Calculated properties

Task: estimate the Stillinger-Weber (force field) result for CdZn4SSe4 [R3m, no. 160] (+0.75% uniaxial strain along [0001]).
Answer: average volume per atom 23.2 Å³/atom

Q: What does GGA-PBEsol give for VB (vanadium monoboride) [Fm-3m, no. 225]?
A: The calculated E_gap is 0.00 eV.
As measured, VB (Cmcm) has a band gap of 0 eV (metallic, no gap).